| formula | symmetry | case | functional | remark | result |
|---|---|---|---|---|---|
| adlayer of CoCp on Si-terminated CoSi2(111) | - | 1.49 nm² surface supercell | optB88-vdW//rev-vdW-DF2 | not checked against measurements | ΔE_f per adsorbate at 4.7 nm^-2 vs. Co(s), CH4(g), H2(g), mean 5.53 eV |
| CH3Cl adsorbed on Si-terminated NiSi2(111) | - | - | rev-vdW-DF2 | - | zero-point energy change on adsorption (ΔZPE) 0.02 eV; net Bader charge of the adsorbate 0.00 e; ΔΦ (after minus before adsorption) at one adsorbate per 1.15 nm² -0.29 eV; highest adsorbate normal-mode frequency (harmonic approximation) 3080 cm^-1 |
| Pca2_1 Hf0.5Zr0.5O2:(Al,Y) with 6.25% Al and 6.25% Y on the cation sublattice and 3.12% charge-compensating V_O on the O sublattice | - | unstressed, one Hf14Zr14Al2Y2O62 special quasi-random structure, single-domain, long axis labelled 1, positive 3 along the polarization relative to the fluorite parent phase | DFT-LDA | not checked against measurements | elastic stiffness constant C11 334 GPa; elastic stiffness constant C22 387 GPa; elastic stiffness constant C33 362 GPa; elastic stiffness constant C23 135 GPa; elastic stiffness constant C13 124 GPa; elastic stiffness constant C12 161 GPa |
| amorphous HfO2 with 6.7 OH per nm² | - | C atom (bonded to 3 H and C; one of 3 alike) of intact adsorbed tBuCOOH, coverage 0.84 per nm² | PBEsol ΔSCF on r2SCAN+rVV10 geometries | its lab check passed, but had no case like this; one small patch, and a learned potential made the glass; at best metastable, as a reacted form is lower | C 1s XPS binding energy referred to the vacuum level of the surface before adsorption and calibrated to a single measured peak 289.55 eV |
| ferroelectric LiNbO3 | R3c | In on Nb's site, in the growth that favours it most, with chemical potentials relative to the elements of -2.98 eV for In and -7.72 eV for Nb | r2SCAN with HSE06 band edges | not checked against measurements | energy of formation for net charge +3 with the electron chemical potential at the VBM 0.51 eV; energy of formation for net charge +2 with the electron chemical potential at the VBM 1.55 eV; energy of formation for net charge +1 with the electron chemical potential at the VBM 2.79 eV; energy of formation for net charge 0 with the electron chemical potential at the VBM 4.14 eV; energy of formation for net charge -2 with the electron chemical potential at the VBM 6.44 eV; defect formation energy at mid-gap 1.41 eV |
| SiC | P63mc | 4H polytype, in biaxial tension in (0001), equal strains in the plane, free along its normal | r²SCAN | - | ΔV/V_0 at 12% biaxial strain 23.5 %; ΔV/V_0 at 14% biaxial strain 27.8 %; ΔV/V_0 at 16% biaxial strain 32.1 %; ΔV/V_0 at 18% biaxial strain 36.5 %; ΔV/V_0 at 20% biaxial strain 41.0 %; ΔV/V_0 at 22% biaxial strain 45.6 % |
| Au on S's site in free-standing monolayer 1T-HfS2 | - | - | HSE | - | equilibrium charge state at midgap 1 e; highest accessible stable charge state q 1 e; smallest stable q (signed) 0.00 e |
| amorphous InGaZnO4 (cooled at 3 K/ps) | - | Zn atom (bonded to 3 O; to 4 O without the defect; 1.64 Å from the defect) at an O vacancy (charge 0; the missing O was bonded to 2 In and 1 Zn; nearest metals Zn at 1.6 Å, In at 1.9 Å, In at 1.9 Å, Ga at 3.3 Å and Zn at 3.6 Å) | r²SCAN | such values missed their lab check; a learned potential made the glass | ⁶⁷Zn quadrupolar coupling constant C_Q 17.6 MHz; η_Q 0.35 |
| OH-terminated amorphous SiO2 (4.1 OH nm⁻²) | - | reaction O-[C6H15Si]* + Hf(NMe2)4 → O-Hf(NMe2)3* + [C6H15Si]NMe2 (Hf(NMe2)4 = tetrakis(dimethylamido)hafnium) at a full inhibitor layer of butyl(dimethylamino)dimethylsilane (bound by SiMe2(nBu)(NMe2) + H* → SiC6H15* + C2H7N; 2.1 per nm²), 1.45 nm² surface unit cell, gas-phase pressure of 10 Pa | transition-state theory on ωB97M-V//r2SCAN+rVV10 | not checked against measurements; from a constrained structure, not a true saddle; one patch of a glass that a learned potential made; the slab has a lower form; the true top may be higher; with estimated vibrations | lg(k/s⁻¹) for the reaction starting from the adsorbed state, 250 °C -6.0 |
| [CaCl(OH)(H2O)5](aq) | - | distorted pentagonal bipyramidal, singlet | ωB97M-V/SMD//B3LYP-D4 with no outer waters | - | HOMO energy -9.657 eV; LUMO level (possibly a diffuse orbital) 0.428 eV; continuum solvation energy -219.9 kJ mol⁻¹; dipole magnitude 20.00 D |
| gaseous Co(OSi(NH2)3)Cp | - | - | r2SCAN-D4//ωB97X-D3(BJ) | a ground state's spin is unsure | energy of the doublet relative to the quartet -19.7 kJ/mol |
| Al(iPr-amd) adsorbed on Cu(111) | - | iPr-amd: N,N'-diisopropylacetamidinate | RPBE//rev-vdW-DF2 | the same calculation in rev-vdW-DF2 missed its lab check | E_f (vs. Al(s), CH4(g), NH3(g), H2(g)) 7.34 eV |
| gaseous InH2(NH2)⁺ | - | doublet, cation of: amidodihydridoindium | ωB97X-D3(BJ) | - | In–H interatomic distance (central atom to ligand) 1.668 Å; d(In–N) 2.335 Å; ∠H–In–H 159 degrees; H–In–N interatomic angle 100 degrees |
| amorphous In-Ga-Zn oxide (In:Ga:Zn = 5:1:6) | - | O atom (bonded to 3 In and 1 Ga; 3.99 Å from the defect) at interstitial H (charge -1; as H on metal; nearest metals Zn at 1.7 Å, Zn at 1.8 Å, In at 2.6 Å, In at 2.9 Å and Ga at 3.0 Å) | r²SCAN | such values missed their lab check; a learned potential made the glass; usually not the lowest form at this charge | ¹⁷O C_Q -4.74 MHz; η_Q 0.27 |
| orthorhombic RhSi (110) surface | Pnma, No. 62 | outer planes as cut: Si/Rh2/Si/Si at depths of 0.0/0.5/1.0/1.4 Å, axes: 5.6 × 3.1 × 6.4 Å | RPBE//rev-vdW-DF2 | not checked against measurements | surface energy σ 1.8 J/m² |
| splitting of chemisorbed SiF2I2 into adsorbed SiF2I and an iodine adatom on Si-terminated WSi2(112) with the tetragonal structure | - | - | rev-vdW-DF2 | - | d_TS(Si-I), breaking bond 2.49 Å; ν‡ (magnitude of the imaginary frequency, fixed slab) 79 cm^-1; total net Bader charge of the adsorbed species in the TS geometry -0.17 e; zero-point energy correction to the forward activation energy -0.02 eV |